Calculated properties

HSE06 on r2SCAN geometries predicts that an O atom (bonded to 3 In and 1 Ga; 3.91 Å from the defect) at interstitial H (charge +1; as a hydroxyl; nearest metals Zn at 2.5 Å, Ga at 2.7 Å, In at 2.8 Å, Zn at 2.9 Å and Zn at 3.0 Å) in amorphous InGaZnO4 of low density (5.53 g/cm³) (remark: such values missed their lab check; a learned potential made the glass) has a nuclear quadrupole coupling constant C_Q of ¹⁷O of -1.77 MHz.